Q: What does LDA give for a sheet of cadmium difluoride (CdF2) (biaxially strained in plane by +1%)?
A: The conduction band minimum below the vacuum level is 5.05 eV.

Q: What does r²SCAN give for a sheet of cadmium diiodide (CdI2)?
A: The conduction band minimum below the vacuum level is 3.75 eV.

Task: estimate the WC result for a sheet of germanium(II) selenide (GeSe).
Answer: conduction band minimum below the vacuum level 3.50 eV

Q: What does LDA give for a sheet of molybdenum(IV) telluride (MoTe2) (uniaxial strain of +4.8% parallel to the shortest primitive vector)?
A: The conduction band minimum below the vacuum level is 4.16 eV.

Q: What does LDA give for a sheet of stannous selenide (SnSe)?
A: The conduction band minimum below the vacuum level is 3.75 eV.

Q: What does GGA-PBEsol give for a sheet of InBiPI (remark: doubtful)?
A: The conduction band minimum below the vacuum level is 4.39 eV.

Task: estimate the GGA-PBEsol result for a sheet of ordered In0.5Ga0.5Te (remark: doubtful).
Answer: conduction band minimum below the vacuum level 3.97 eV

Task: estimate the HSE06@PBE result for a sheet of Sb2S3.
Answer: conduction band minimum below the vacuum level 3.92 eV

Task: estimate the LDA result for a sheet of tungsten(IV) sulfide (WS2) (uniaxial strain of +1.5% parallel to the shortest primitive vector).
Answer: conduction band minimum below the vacuum level 4.16 eV

Q: What does GGA-PBE give for a sheet of SbInSeTe2 (remark: doubtful)?
A: The conduction band minimum below the vacuum level is 4.35 eV.

Task: estimate the HSEsol result for a sheet of ordered W0.25Mo0.75O3 (uniaxially strained in-plane by +0.5%, normal to a shortest lattice vector) (remark: doubtful).
Answer: conduction band minimum below the vacuum level 8.02 eV

Q: What does HSE06@PBE give for a sheet of In2Ga2Se3Te (remark: doubtful)?
A: The conduction band minimum below the vacuum level is 3.79 eV.

Q: What does HSE06@PBE give for a sheet of MoSSe (remark: doubtful)?
A: The conduction band minimum below the vacuum level is 3.27 eV.

Task: estimate the GGA-PBEsol result for a sheet of ordered Hf0.6Zr0.4S2 (uniaxial strain of +1.5% parallel to the shortest primitive vector).
Answer: conduction band minimum below the vacuum level 5.25 eV

Q: What does r²SCAN give for a sheet of PtS2?
A: The conduction band minimum below the vacuum level is 4.63 eV.

Task: estimate the GGA-PBE result for a sheet of GST-124 (GeSb2Te4) (remark: doubtful).
Answer: conduction band minimum below the vacuum level 4.26 eV

Q: What does r²SCAN+D3(BJ) give for a sheet of tin cadmium selenide SnCdSe2 (uniaxial strain of +3% parallel to the shortest primitive vector, no Poisson relaxation) (remark: doubtful)?
A: The conduction band minimum below the vacuum level is 4.16 eV.

Q: What does GGA-PBE give for a sheet of ordered Sn0.5Ge0.5Se (uniaxial strain of +1% parallel to the shortest primitive vector) (remark: doubtful)?
A: The conduction band minimum below the vacuum level is 3.66 eV.

Task: estimate the GGA-PBE result for a sheet of WSTe (-0.5% biaxial strain in its plane) (remark: doubtful).
Answer: conduction band minimum below the vacuum level 3.02 eV

Q: What does GGA-PBE give for a sheet of W3Se5S (remark: doubtful)?
A: The conduction band minimum below the vacuum level is 3.69 eV.

Q: What does GGA-PBEsol give for a sheet of hafnium zirconium sulfide Hf2ZrS6 (biaxially strained in plane by -2%)?
A: The conduction band minimum below the vacuum level is 5.35 eV.

Q: What does BLYP give for a sheet of ordered MoS1.5Se0.5 (remark: doubtful)?
A: The conduction band minimum below the vacuum level is 4.19 eV.

Q: What does GGA-PBEsol give for a sheet of In2GaSe2S (uniaxial strain of -1.5% parallel to the shortest primitive vector)?
A: The conduction band minimum below the vacuum level is 4.39 eV.

Task: estimate the GGA-PBEsol result for a sheet of VReS2Se2 (remark: doubtful).
Answer: conduction band minimum below the vacuum level 4.60 eV